Computed values

Crystal, Symmetry, Functional, Computed E_gap [eV]
SrMg2PAs, "P3m1, no. 156", DD-r2SCANH, 2.3